DFT results

DFT-PBEsol predicts that BaScAgTe3 in Cmcm has a θ_D from elastic constants of 203.4 K.
PBEsol+SOC predicts that LaCuSb2O7Cl in P4/mmm has a maximum site-projected spin moment of 0.562 μB and a maximum absolute m_orb over all atomic sites of 0.043 μB.
SevenNet-l3i5 (machine-learned potential) predicts that MgMn2Pt9 in P4/mmm has an elastic modulus C44 of 97.79 GPa, a VRH Poisson's ratio of 0.337, a longitudinal wave velocity of the polycrystalline aggregate of 4.276 km s⁻¹, a v_t (polycrystal) of 2.119 km s⁻¹ and a θ_D from elastic constants of 284.9 K.
rVV10 gives C5H12N2S in P21/c (under 0.5 GPa) (remark: without LO-TO splitting) a maximum zone-center phonon frequency (no LO-TO splitting) of 3238 cm⁻¹.
SCAN gives an ultrathin sheet of ordered W0.5Mo0.5O3 (+1% in-plane biaxial strain) a calculated E_g of 1.75 eV.
PET-OMat-S (machine-learned potential) predicts that In3GaP4 in Amm2 (+0.75% biaxial strain in the (001) plane) (remark: without LO-TO splitting) has a maximum zone-center phonon frequency (no LO-TO splitting) of 321 cm⁻¹.
vdW-DF-cx predicts that W3Si2 in P4/mbm has a calculated E_g of 0.00 eV.
As measured, NiTi (austenite, Pm-3m) at ambient pressure has a density of 6.45 g/cm³ (typical value for wire). DFT-PBEsol predicts that NiTi in P31m (at 8 GPa) has a cell parameter a of 7.072 Å, a c of 5.187 Å, a mass density of 7.088 g cm⁻³, an average distance from each atom to its closest neighbor of 2.434 Å, a minimum distance from Ni to its nearest neighbors of 2.399 Å and a longest Ni–neighbour distance in the first coordination sphere of 2.788 Å.
DFT (r2SCAN) predicts that Al4Zr2C5 in R-3m (-1.5% isotropic strain within the (10-10) plane) has a cell parameter a of 3.348 Å, a c of 40.38 Å, a mass density of 4.504 g cm⁻³, an average distance from each atom to its closest neighbor of 2.068 Å, a minimum distance from Zr to its nearest neighbors of 2.337 Å and a longest Zr–neighbour distance in the first coordination sphere of 2.390 Å.
DFT (r2SCAN) predicts that LuAgO2 in P63/mmc has a Hill shear modulus of 30.38 GPa, an E_VRH of 84.20 GPa, an elastic modulus C11 of 190.5 GPa, an elastic modulus C12 of 63.05 GPa and an elastic modulus C13 of 82.85 GPa.
WC predicts that RbGaP in C2/m has an atomic volume of 25.1 Å³ per atom.
DFT (LDA) predicts that ordered Mg1.5Zn0.5SnO3 in P4mm (under 3 GPa) has a hole effective mass m_h* harmonically averaged over directions of 1.748 mₑ.
MACE-MPA-0 (machine-learned potential) gives Na2ThSb2 in P-3m1 an elastic modulus C44 of 20.98 GPa, a VRH Poisson's ratio of 0.296, a longitudinal wave velocity of the polycrystalline aggregate of 3.508 km s⁻¹, a v_t (polycrystal) of 1.888 km s⁻¹ and a θ_D from elastic constants of 197.9 K.
MACE-MPA-0 (machine-learned potential) gives SrRh2SiGe in Fmm2 (ordered Fmm2 structure) a compression modulus of 75 GPa.
hybrid DFT (HSE06) predicts that HfNb2Cu in P4/mmm has a calculated E_g of 0.00 eV.
DFT (r2SCAN) gives CmPt2 in Fd-3m (-0.5% uniaxial strain along [111]) a DOS within ~0.2 eV of E_F of 0.389 states/eV per atom, a spin polarization around the Fermi energy of 21.48 % and a maximum site-projected spin moment of 6.586 μB.
rSCAN predicts that CrIr3Ru2 in Amm2 (-1.5% uniaxial deformation along [010]) has a DOS within ~0.2 eV of E_F of 0.742 states/eV per atom.
GFN1-xTB (tight binding) predicts that ordered In0.2Ga0.4Al0.4P in I-4m2 (-4.5% isotropic strain within the (001) plane) has an atomic volume of 21.6 Å³ per atom.
r²SCAN+SOC gives CrAu2 in I4/mmm (+2.4% uniaxial deformation along [001]) a DOS within ~0.4 eV of E_F of 0.511 states/eV per atom, a maximum site-projected spin moment of 3.715 μB and a maximum absolute m_orb over all atomic sites of 0.035 μB.
As measured, Sr (Fm-3m) has a shear modulus of 6.03 GPa. As measured, Sr (fcc, Fm-3m) has a Young's modulus of 16 GPa. As measured, Sr (α (A1), Fm-3m) has a Poisson's ratio of 0.28 (298 K). DFT-PBEsol gives Sr in Im-3m a DOS within ~0.2 eV of E_F of 1.133 states/eV per atom, a mean carrier speed at the Fermi energy of 2.943 10⁵ m/s, a Hill shear modulus of 7.44 GPa, an E_VRH of 18.75 GPa and a VRH Poisson's ratio of 0.259.
DFT (r2SCAN) predicts that TaVIr10 in Imm2 has an atomic volume of 14.4 Å³ per atom.
DFT (LDA) gives Cs2Tl3I2Br3 in C2/m an E_form of -1.44 eV atom⁻¹.
HSE06+D3 gives SiCl3At in Pmn21 (same cell size and shape as SiBr3At) an average distance from each atom to its closest neighbor of 2.124 Å and a mean distance between the Cl site and its first-shell neighbors of 2.030 Å.
WC gives CsGaCl3 in Pm-3m (starting from the Pm-3m structure) a DOS within ~0.2 eV of E_F of 0.178 states/eV per atom.
r²SCAN+D3(BJ) gives ordered Sb2Se1.5Te1.5 in R-3m a cell parameter a of 4.155 Å, a c of 59.65 Å, a mass density of 6.183 g cm⁻³ and an average distance from each atom to its closest neighbor of 2.929 Å.
DFT-PBEsol gives CsFe2P2 in I4/mmm (on the lattice of CsFe2As2) a compression modulus of 30 GPa.
DFT (r2SCAN) predicts that Sc3PtCu2Al3 in P-62m has a mass density of 5.832 g cm⁻³, an average distance from each atom to its closest neighbor of 2.649 Å, a cell parameter a of 7.025 Å, a c of 3.584 Å and an average nearest-neighbor distance at the 9-coordinate Pt site of 2.662 Å.
DFT (LDA) predicts that HfV2SSe5 in P3m1 has a net spin moment of 0.11 μ_B/atom.
DFT (r2SCAN) gives Sr2UCu2S5 in C2/m an atomic volume of 21.8 Å³ per atom.
TM predicts that TaMn4Au in F-43m has a DOS within ~0.2 eV of E_F of 1.287 states/eV per atom, a spin polarization around the Fermi energy of 54.88 % and a maximum site-projected spin moment of 0.593 μB.
DFT-PBEsol predicts that Mn4FeGa in C2/m (remark: doubtful) has an atomic volume of 11.3 Å³ per atom.
hybrid DFT (HSE06) gives In3Ga4P6As in R3m an atomic volume of 23.0 Å³ per atom.